Simulation summary

Compound	Case	Functional	Remark	Initial-state Ga 1s binding-energy shift (relative to its element's mean in the defect-free film) [eV]	Initial-state Ga 1s binding-energy shift (relative to the same atom without the defect) [eV]
amorphous In-Ga-O with In:Ga = 2:1	Ga atom (bonded to 5 O; 3.79 Å from the defect) at an O vacancy (charge 0; the missing O was bonded to 4 In; nearest metals In at 1.8 Å, In at 1.9 Å, In at 2.4 Å, In at 2.5 Å and Ga at 3.5 Å)	DFT (r2SCAN)	not checked against measurements; a learned potential made the glass; with the core hole its sign may differ	0.05	0.13
amorphous In-Ga-O with In:Ga = 1:2	Ga atom (with a share of the trapped electrons; neighbours O at 1.87, 1.95 and 1.97 Å; nearest metal Ga at 2.42 Å; 1.6 Å from the defect) at an O vacancy (charge 0; the missing O was bonded to 3 Ga; nearest metals Ga at 1.4 Å, Ga at 1.6 Å, Ga at 2.3 Å, In at 3.2 Å and In at 3.7 Å)	DFT (r2SCAN)	not checked against measurements; a learned potential made the glass; includes a lasting rearrangement of the glass; with the core hole its sign may differ	0.24	0.15
amorphous Ga-Zn-O with Ga:Zn = 2:1	Ga atom (bonded to 5 O; 2.38 Å from the defect) at interstitial H (charge +1; as a hydroxyl; nearest metals Ga at 2.4 Å, Ga at 2.5 Å, Zn at 2.5 Å, Ga at 2.6 Å and Ga at 3.4 Å)	DFT (r2SCAN)	not checked against measurements; a learned potential made the glass; includes a lasting rearrangement of the glass; without the cell's charged background, about 0.2 eV higher per unit of positive charge; with the core hole its sign may differ	-0.47	-0.22
amorphous Ga₂O₃	Ga atom (neighbours O at 1.86, 1.89, 1.93, 2.00 and 2.01 Å; nearest metal Ga at 2.76 Å; 3.6 Å from the defect) at an O vacancy (charge +2; the missing O was bonded to 3 Ga; nearest metals Ga at 1.6 Å, Ga at 2.0 Å, Ga at 2.1 Å, Ga at 3.6 Å and Ga at 3.6 Å)	DFT (r2SCAN)	not checked against measurements; a learned potential made the glass; includes a lasting rearrangement of the glass; without the cell's charged background, about 0.2 eV higher per unit of positive charge; with the core hole its sign may differ	0.12	0.38
amorphous Ga-Zn-O with Ga:Zn = 5:1	Ga atom (bonded to 4 O; 3.31 Å from the defect) at interstitial H (charge -1; as H on metal; nearest metals Ga at 1.5 Å, Zn at 2.0 Å, Ga at 3.0 Å, Ga at 3.3 Å and Ga at 3.3 Å)	DFT (r2SCAN)	not checked against measurements; a learned potential made the glass; usually not the lowest form at this charge; includes a lasting rearrangement of the glass; without the cell's charged background, about 0.2 eV higher per unit of positive charge; with the core hole its sign may differ	0.22	0.16
amorphous In-Ga-O with In:Ga = 1:5	Ga atom (bonded to 5 O; 3.87 Å from the defect) at interstitial H (charge -1; as a hydroxyl; nearest metals Ga at 2.6 Å, Ga at 2.6 Å, Ga at 2.7 Å, Ga at 2.8 Å and Ga at 3.0 Å)	DFT (r2SCAN)	not checked against measurements; a learned potential made the glass; metals trap two of the electrons, and in HSE06 such forms are almost never as stable as charge +1; includes a lasting rearrangement of the glass; without the cell's charged background, about 0.2 eV higher per unit of positive charge; with the core hole its sign may differ	-0.22	0.11
amorphous 2:3:1 indium-gallium-zinc oxide	Ga atom (bonded to 4 O; 3.17 Å from the defect) at interstitial H (charge -1; as a hydroxyl; nearest metals Ga at 2.3 Å, In at 2.7 Å, In at 2.8 Å, In at 3.1 Å and Ga at 3.2 Å)	DFT (r2SCAN)	not checked against measurements; a learned potential made the glass; it may ionize in a larger cell; metals trap two of the electrons, and in HSE06 such forms are almost never as stable as charge +1; without the cell's charged background, about 0.2 eV higher per unit of positive charge; with the core hole its sign may differ	0.29	0.10
amorphous 3:2:1 indium-gallium-zinc oxide	Ga atom (bonded to 5 O; to 4 O without the defect; 2.33 Å from the defect) at interstitial H (charge -1; as a hydroxyl; nearest metals Ga at 2.3 Å, Ga at 2.5 Å, In at 2.6 Å, In at 3.1 Å and In at 3.2 Å)	DFT (r2SCAN)	not checked against measurements; a learned potential made the glass; metals trap two of the electrons, and in HSE06 such forms are almost never as stable as charge +1; includes a lasting rearrangement of the glass; without the cell's charged background, about 0.2 eV higher per unit of positive charge; with the core hole its sign may differ	-0.31	-0.47
amorphous In-Ga-O with In:Ga = 1:1	Ga atom (bonded to 4 O; 3.10 Å from the defect) at an O vacancy with one H 3.7 Å away (charge -1; as H on metal; the missing O was bonded to 1 In and 2 Ga; the metals nearest to the vacant site are In at 1.5 Å, In at 2.0 Å, In at 2.4 Å, In at 3.3 Å and Ga at 3.3 Å)	DFT (r2SCAN)	not checked against measurements; a learned potential made the glass; it may ionize in a larger cell; metals trap two of the electrons, and in HSE06 such forms are almost never as stable as charge +1; without the cell's charged background, about 0.2 eV higher per unit of positive charge; with the core hole its sign may differ	-0.10	0.01
amorphous 1:2:1 indium-gallium-zinc oxide	Ga atom (bonded to 4 O; 3.00 Å from the defect) at an O vacancy holding one H (charge -1; as H on metal; the missing O was bonded to 1 In, 1 Ga and 1 Zn; nearest metals Zn at 1.7 Å, Ga at 1.9 Å, In at 2.6 Å, Ga at 3.0 Å and Ga at 3.4 Å)	DFT (r2SCAN)	not checked against measurements; a learned potential made the glass; it may ionize in a larger cell; metals trap two of the electrons, and in HSE06 such forms are almost never as stable as charge +1; without the cell's charged background, about 0.2 eV higher per unit of positive charge; with the core hole its sign may differ	-0.25	-0.07
a-InGaZnO₄ model prepared by cooling at 3 K/ps	Ga atom (bonded to 4 O; to 5 O without the defect; 2.05 Å from the defect) at an O vacancy with one H 2.4 Å away (charge -1; as H on metal; the missing O was bonded to 2 Ga and 1 Zn; the metals nearest to the vacant site are Zn at 1.4 Å, Ga at 1.4 Å, Ga at 2.0 Å, Zn at 3.4 Å and Zn at 3.7 Å)	DFT (r2SCAN)	not checked against measurements; a learned potential made the glass; it may ionize in a larger cell; metals trap two of the electrons, and in HSE06 such forms are almost never as stable as charge +1; without the cell's charged background, about 0.2 eV higher per unit of positive charge; with the core hole its sign may differ	0.45	0.51